DFT results

Formula	Case	Theory	Remark	Result
a Si vacancy near the interface of nitrided SiO2 on Si(110)	8.4 Å into the Si from interface 1, at a site bonded to 4 Si	TASK	one site in one model; the same calculation in HSE06 missed its lab check	Et − Ev (0/-1), Si 0.61 eV; Et − Ev (-1/-2), Si 0.62 eV
O interstitial near the HfO2–Si(001) interface	6.5 Å into the amorphous HfO2 from interface 1, the upper (001) face of Si against HfO2, bonded to 3 Hf + 1 O at charge 0, bonded to 3 Hf at charge -2	HSE06 hybrid DFT	one site in one model; one charge is only metastable; includes a wider rearrangement of the stack; its depth differs with its charge; this method missed its lab check	Et − Ev (0/-2), Si -0.97 eV; (0/-2) charge transition level below the CBM of Si 2.10 eV; ε(0/-2) − E_VBM, a-HfO2 1.43 eV; EC − Et (0/-2, a-HfO2) 4.13 eV
H interstitial near the HfSiO4–Si(001) interface	7.6 Å inside a-HfSiO4, from interface 2, the lower Si(001)/a-HfSiO4 interface, bonded to 1 O in the +1 charge state and to 1 Si in the -1 state	TASK	one site in one model; one charge is only metastable; the same calculation in HSE06 missed its lab check	Et − Ev (+1/-1), Si -0.03 eV
silicon vacancy near the interface of ZrO2/SiO2 on the (001) surface of Si	1.7 Å into the silicon beneath its SiO2-covered top (001) surface (interface 1), position bonded to 4 Si	HSE06 hybrid DFT	one site in one model; includes a wider rearrangement of the stack; this method missed its lab check	Et − Ev (0/-1), Si 0.65 eV; (0/-1) charge transition level below the CBM of Si 0.48 eV; ε(0/-1) − E_VBM, a-SiO2 4.61 eV; EC − Et (0/-1, a-SiO2) 2.86 eV; ε(0/-1) − E_VBM, a-ZrO2 3.74 eV; EC − Et (0/-1, a-ZrO2) 1.32 eV
Si vacancy near the Si2N2O/Si(001) interface	Δz = 0.9 Å into Si from interface 1, bonded to 2 N, 2 Si	TASK	one site in one model; a nearby site is lower; a lower state of another sort isn't counted; includes a wider rearrangement of the stack; the carrier is trapped on other atoms nearby; its rebonding leaves an atom further out short of a bond; the same calculation in HSE06 missed its lab check	Et − Ev (+1/0), Si 0.24 eV; Et − Ev (0/-1), Si 0.78 eV
Si vacancy–H complex near the Si4O5N2/Si(001) interface	in the silicon, 1.0 Å away from interface 1	HISS	one site in one model; one charge is only metastable; the passivant doesn't stay bonded at the defect; the defect moves or rebonds away from this site; the same calculation in HSE06 missed its lab check	Et − Ev (+2/+1), Si -1.51 eV
a Si vacancy near the interface of Al2O3 on Si(001)	0.4 Å into the Si from interface 2, the lower (001) face of Si against Al2O3, at a site bonded to 2 O + 2 Si	HISS	one site in one model; includes a wider rearrangement of the stack; not converged with the cell's size; the same calculation in HSE06 missed its lab check	Et − Ev (0/-1), Si 0.67 eV; Et − Ev (-1/-2), Si 1.22 eV
N vacancy near the Si3N4-on-Si(001) interface after H addition to the defect	depth in a-Si3N4 = 3.7 Å, relative to interface 1	TASK	one site in one model; one charge is only metastable; the same calculation in HSE06 missed its lab check	Et − Ev (0/-1), Si 2.36 eV